Computed values

Formula; Symmetry; System; measured; Theory; Remark; Magnetic moment per atom [μB/atom]
CdI2-type cobalt bromide; -; moments aligned ferromagnetically; -; LDA+U; doubtful: the run may have ended in a false, metastable or unconverged electronic or spin state; 0.75
Pb2TiTaO6; P4/mmm; +1% [100] uniaxial strain; -; TPSS; doubtful; 0.07
titanium mononitride (TiN); P-6m2; -; -; r²SCAN; -; 0.37
KFeSSe; Cc; biaxially strained by +3.6% in the (001) plane, cell otherwise fixed; -; PBE; not the ground state; 0.68
Fe3Co3AsP2; Pm; -; -; LDA; -; 0.69
Heusler VMn2Al; -; -; saturation moment per atom 0.455 μB (L2_1); PBE; doubtful; 0.50
La2RuAlO6; I4/m; +2.4% [001] uniaxial strain; -; r²SCAN; -; 0.10
NbCoAs; Pnma; -; -; PBE; -; 0.00
MgMn5O7F; R3m; -; -; r²SCAN; -; 0.86
face-centered cubic cobalt; -; -; saturation moment per atom 1.753 μB (fcc, 0 K); r²SCAN; -; 1.85
CoCu2Sn; P-6m2; -; -; r²SCAN; "not the ground state; doubtful: the run may have ended in a false, metastable or unconverged electronic or spin state"; 0.52
CoPtFe; I4mm; -; -; PBE; -; 1.62
Gd3Ir6GeSi2; P63/mmc; -; -; PBE+U; -; 1.77
Cr2Ga2GeO8; C2/m; -; -; r²SCAN; -; 0.46
Sc3V3Tl2C2; P-4m2; +1% (110) biaxial strain; -; PBE; -; 0.31
HfMn6Sn6; P6/mmm; -; -; r²SCAN; -; 1.08